gallium arsenide, vacancy-tellurium pair (VAs–TeAs), net spin moment: 1 μB for charge +1, 0 μB for charge 0 by hybrid DFT (HSE06) (remark: one charge is never the lowest (negative U); one vibration describes it poorly; such values missed their lab check) -> effective harmonic phonon energy of the q = +1 potential energy curve in the +1/0 configuration coordinate diagram 8 meV, electron–phonon coupling strength (Huang–Rhys factor) in charge state 0, from the geometry of charge state +1 40, effective harmonic phonon energy of the q = 0 potential energy curve in the +1/0 configuration coordinate diagram 12 meV, photoluminescence linewidth at 0 K for recombination of a conduction-band electron with the defect in charge state +1 0.07 eV
gallium nitride, hydrogen-fluorine pair (H$_\text{i}$–F$_\text{i}$), spin state with total moment 1 μB for defect charge +1 and 0 μB for defect charge 0, metastable form of the defect at charge 0 by DFT (r2SCAN) (remark: the same atoms are lower as another defect; one charge would lose its carrier to a band; such values missed their lab check) -> effective harmonic phonon energy of the q = +1 potential energy curve in the +1/0 configuration coordinate diagram 36 meV, Franck–Condon relaxation energy in charge state 0 after a vertical transition from charge state +1 2.04 eV, electron–phonon coupling strength (Huang–Rhys factor) in charge state 0, from the geometry of charge state +1 41, effective harmonic phonon energy of the q = 0 potential energy curve in the +1/0 configuration coordinate diagram 49 meV, photoluminescence linewidth at 0 K for recombination of a conduction-band electron with the defect in charge state +1 0.36 eV
monoclinic hafnium oxide, hydrogen-vacancy pair (H$_\text{i}$–V$_\text{Hf}$), net spin moment: 1 μB for charge -2, 0 μB for charge -3 by DFT (r2SCAN) (remark: one charge is never the lowest (negative U); such values missed their lab check) -> effective harmonic phonon energy of the q = -2 potential energy curve in the -2/-3 configuration coordinate diagram 31 meV, Franck–Condon relaxation energy in charge state -3 after a vertical transition from charge state -2 1.54 eV, electron–phonon coupling strength (Huang–Rhys factor) in charge state -3, from the geometry of charge state -2 40, effective harmonic phonon energy of the q = -3 potential energy curve in the -2/-3 configuration coordinate diagram 34 meV, photoluminescence linewidth at 0 K for recombination of a conduction-band electron with the defect in charge state -2 0.56 eV